Calculated properties

## Al2O3 [Pbcn]
optB88-vdW+U+SOC results
calculated max. energy gap near E_F: 5.776 eV
calculated energy gap between occupied and unoccupied states: 5.776 eV
experiment: Al2O3 (phase not stated): band gap 9.0 eV (bulk)

## CoPd₃Ni₄ [I4/mmm], (100)-oriented surface, film thickness 7.4 Å
HISS results
calculated E_g: 0.00 eV

## CdGa₂HfO₆ [P3̄m1], (112̄0)-oriented surface, film thickness 6.8 Å
r²SCAN results
ionization potential (IP): 5.88 eV

## Ru, (101̄1)-oriented surface, film thickness 10.2 Å
HSE results
E_vac − E_F: 4.98 eV
experiment: Ru (P63/mmc): work function 4.66 eV

## Y2PdAg [P4/mmm], (110) surface, 9.9 Å film
HSE results
calculated E_g: 0.00 eV

## Ga₄Al₂N₃As₂P [R3]
HSE results
remark: doubtful: it includes the strain energy of another functional's geometry
formation energy from the elements: -0.36 eV per atom

## Pt5Cu3 [R-3m], neutral Cu vacancy, 32-atom cell, Cu-rich
PET-MAD-S 1.6 (machine-learned potential) results
formation enthalpy: 1.17 eV

## ZrCuGe2 [P4/nmm], Si substituting for Ge (4-fold site), 1 in 16
r²SCAN results
density of electronic states g(E) within roughly 0.4 eV on either side of the Fermi level: 0.361 states/eV per atom